We ran r²SCAN+rVV10 on Zn3O2Se in P61 and found that its calculated direct band gap is 0.57 eV. When MnTiIrO6 in Pna21 is calculated with r²SCAN+U, the calculated direct band gap is 0.26 eV. We ran r²SCAN on MgBeO2 in I-42d and found that its calculated direct band gap is 5.55 eV. When La2CuTiO6 in Pmc21 is calculated with HSE, the calculated direct band gap is 2.56 eV, the calculated density is 6.47 g cm⁻³ and the energy relative to competing phases is 77 meV/atom.